DFT results

B4EuIr4 (P4_2/n, #86) by r2SCAN → B NQCC (absolute value) 1.37 MHz, highest nuclear quadrupole resonance frequency of boron 0.733 MHz
RbCeTeS (R3m) by r2SCAN+rVV10 → formation energy per atom -1.87 eV atom⁻¹
CaCu (R-3m, #166) by r2SCAN+rVV10 → density of states at the Fermi level 0.54 per eV per atom
Al3CuPd (P3m1, #156) by r2SCAN → bulk modulus K 128 GPa
Ag2Au2Ga (Cmcm, #63) by r2SCAN → cell volume per atom 17.8 Å³ per atom
Ag2Br2ClNa (Cmc2_1, #36) by r2SCAN+rVV10 → electron m* (∥ c) 0.34 mₑ, b-axis electron effective mass 0.35 mₑ, me* along a 0.36 mₑ
Ru2Ta (Pnma, #62) by r2SCAN → cell volume per atom 15.0 Å³ per atom
CaCd2Cl6 (R3, #146) by r2SCAN+rVV10 → per-atom electron population of the occupied Cd(4d) states 10, occupied Cd 4d band center relative to the valence band maximum -6.38 eV, per-atom electron population of the occupied Cl(3p) states 5.7, occupied Cl 3p band center relative to the valence band maximum -1.19 eV
FeNaO8W2 (P2/c, #13) by r2SCAN+U → unsigned on-site spin magnetic moment (Fe, w/ SOC) 3.96 Bohr magnetons
AgNTiZr2 (P4/mmm, #123) by r2SCAN → optical reflectivity R at 450 nm 53 %, optical reflectivity R at 550 nm 49 %, optical reflectivity R at 633 nm 52 %, optical reflectivity R at 650 nm 51 %
AlGaNa2Te4 (I-4, #82) by r2SCAN + spin-orbit coupling → valence-band spin-splitting energy 15 meV, valence-band spin-splitting coefficient α 0.29 eV Å, CB spin splitting 0.00 meV
CaPtP (I41md) by r2SCAN → density of states at the Fermi level 0.35 per eV per atom
AlCoPt2 (I4/mmm, #139) by r2SCAN → EFG Vzz (Co) -1.73 ×10²¹ V/m², electric field gradient asymmetry η at the cobalt nucleus 0.00, Co NQCC (absolute value) 17.6 MHz, highest nuclear quadrupole resonance frequency of cobalt 3.77 MHz, EFG Vzz (Al) -0.51 ×10²¹ V/m², electric field gradient asymmetry η at the aluminum nucleus 0.00
Zr6AgO (P-1) by r2SCAN → Drude plasma frequency 2.46 eV, root-mean-square Fermi velocity 2.35 ×10⁵ m/s, electrical resistivity times electron MFP 20.8 ×10⁻¹⁶ Ω m², plasma frequency along the direction where it is lowest 2.04 eV, largest principal plasma frequency 2.85 eV, figure of merit ρλ along the optimal transport axis 15.9 ×10⁻¹⁶ Ω m²
C16H24MgN2O8 (P-1) by r2SCAN+rVV10 → conduction-band effective mass at 19° from [1−10] 7.8 mₑ, effective mass of electrons at an angle of 14° to the crystallographic b axis 22 mₑ
BrCeO3Ti (C2/m, #12) by r2SCAN+U shifted to the HSE06 gap → long-wavelength refractive index 2.02, electronic contribution to the dielectric constant 4.08, refractive index n (λ = 589 nm) 2.07, double refraction at long wavelengths 0.068, birefringence Δn at 589 nm 0.084, direct absorption edge (α = 1 μm⁻¹) 2.63 eV
C20H14F4I2N4O2 (P-1, #2) by r2SCAN+rVV10 → average Bader charge of C 0.40 e, average Bader charge of H 0.13 e, average Bader charge of O -1.25 e, average Bader charge of N -1.32 e, average Bader charge of I 0.29 e, average Bader charge of F -0.68 e
AsGeTe2 (Pmmm, #47) by r2SCAN+rVV10 → elastic stiffness constant C11 96.8 GPa, elastic stiffness constant C12 69.8 GPa, elastic stiffness constant C13 17.3 GPa, elastic stiffness constant C22 97.9 GPa, elastic stiffness constant C23 17.8 GPa, elastic stiffness constant C33 145 GPa
AuPt2Zr (I4/mmm, #139) by r2SCAN (remark: metallic, and in good metals electrons carry most of the heat) → B/G 2.48, longitudinal elastic wave velocity (vl) 4.43 km/s, vt 2.27 km/s, average speed of sound 2.54 km/s, Debye characteristic temperature 295 K, minimum phonon thermal conductivity 0.76 W m-1 K-1
AuCIrY2 (P4/mmm, #123) by r2SCAN → Ir–C nearest-neighbor distance 1.92 Å, Y–C nearest-neighbor distance 2.50 Å, Y–Au nearest-neighbor distance 3.15 Å
Y6In2BO (Fm-3m) by r2SCAN → interband contribution to ε2 at 3 eV 12, interband contribution to ε2 at 5 eV 5.2
CdO9Sr3Ta2 (C2, #5) by r2SCAN shifted to the HSE06 gap → direct absorption edge (α = 1 μm⁻¹) 5.48 eV, calculated absorption onset relative to the band gap 0.21 eV, direct absorption edge (α = 10 μm⁻¹) 5.80 eV, absorption coefficient at 589 nm from direct transitions 0.00 per μm, ideal PCE at 0.5 μm absorber thickness (direct transitions only) 0.0 %
MgSe2Sr (R-3m, #166) by r2SCAN+rVV10 → bulk modulus K 56 GPa
O7Ru2Sm2 pyrochlore by r2SCAN → per-atom electron population of the occupied Sm(5d) states 1.2, occupied Sm 5d band center relative to the valence band maximum -4.63 eV, per-atom electron population of the occupied Ru(4d) states 5.9, occupied Ru 4d band center relative to the valence band maximum -3.54 eV, per-atom electron population of the occupied O(2p) states 4.9, occupied O 2p band center relative to the valence band maximum -4.20 eV
Ca2IrPd3Sn4 (P-4m2, #115) by r2SCAN → formation energy per atom -0.64 eV atom⁻¹
Ba2(OH)2IBr (P3m1) by r2SCAN → formation energy per atom -2.12 eV atom⁻¹
AgAsSr (I4_1md, #109) by r2SCAN+rVV10 → ratio of absorption cross-section to particle volume for a small sphere suspended in water at wavelengths of 400 to 700 nm 12 μm²/μm³, ratio of absorption cross-section to particle volume for a small sphere suspended in water at wavelengths of 700 to 1350 nm 1.7 μm²/μm³
As2CdGeRb (P-1, #2) by r2SCAN+rVV10 → per-atom electron population of the occupied Rb(4p) states 6.0, occupied Rb 4p band center relative to the valence band maximum -11.64 eV, per-atom electron population of the occupied Cd(4d) states 10, occupied Cd 4d band center relative to the valence band maximum -8.58 eV, per-atom electron population of the occupied Ge(4s) states 1.3, occupied Ge 4s band center relative to the valence band maximum -8.91 eV
HfNTa2 (P4/nmm, #129) by r2SCAN → Ta–N nearest-neighbor distance 2.13 Å, Hf–N nearest-neighbor distance 2.18 Å, closest Ta–Ta contact distance 2.80 Å
CuIn5La (P4/mmm, #123) by r2SCAN → interband contribution to ε2 at 0.5 eV 108, interband contribution to ε2 at 0.75 eV 67, interband contribution to ε2 at 1 eV 33, interband contribution to ε2 at 1.25 eV 34, interband contribution to ε2 at 1.5 eV 33, interband contribution to ε2 at 2 eV 22
As2C2Hf3Nb (P3m1, #156) by r2SCAN → ratio of absorption cross-section to particle volume for a small sphere suspended in water at wavelengths of 400 to 700 nm 14 μm²/μm³, ratio of absorption cross-section to particle volume for a small sphere suspended in water at wavelengths of 700 to 1350 nm 5.4 μm²/μm³
As2Bi2Rh3 (P2_1/c, #14) by r2SCAN → per-atom electron population of the occupied Rh(4d) states 8.3, centroid of the occupied Rh 4d PDOS (EF = 0) -2.99 eV, per-atom electron population of the occupied Bi(6s) states 1.8, centroid of the occupied Bi 6s PDOS (EF = 0) -11.28 eV, per-atom electron population of the occupied Bi(6p) states 3.0, centroid of the occupied Bi 6p PDOS (EF = 0) -3.44 eV